First-principles data

Q: What does DFT-r2SCAN give for Au4GeSb3 [Pm-3m]?
A: The lowest optical phonon at the zone centre (negative if imaginary) is 39.73 cm⁻¹.

Q: What does PET-OMat-S+D3(BJ) (machine-learned potential) give for SnZrVS6 [P3m1, #156]?
A: The elastic constant C44 is 13.34 GPa and the Poisson's ratio (Hill average) is 0.242.

Task: estimate the DFT-HSE06 result for In3GaN3Sb [P3m1, #156] (remark: doubtful: it includes the strain energy of another functional's geometry).
Answer: energy of formation 0.02 eV per atom

Task: estimate the DFT-r2SCAN result for Nb4W2CoNi [R-3m] (+2% biaxial strain in the (0001) plane).
Answer: lattice constant a 4.563 Å, lattice constant c 21.55 Å, density 10.99 g/cm³, mean distance to the nearest neighbour 2.690 Å, shortest distance from Ni to its first shell of neighbours 2.716 Å and longest distance from Ni to its first shell of neighbours 2.786 Å

Q: What does DFT (LDA) give for ZrSPo [Pnma, #62] (+3% uniaxial strain along [100])?
A: The volume is 26.4 Å³ per atom.

Q: What does MGGAC give for Ti4MoWSe2Te10 [Cm] (-3% uniaxial strain along [010])?
A: The density of states within about 0.4 eV of the Fermi level is 0.643 states/eV per atom.

Task: estimate the DFT-PBEsol result for TlLi2BiCl6 [R-3, #148] (at 1 GPa).
Answer: mean electron mass 0.69 electron masses

Q: What does DFT-r2SCAN give for RhC6N6H3 [P-31m] (-1.2% biaxial strain in the (0001) plane)?
A: The calculated smallest direct gap is 5.689 eV.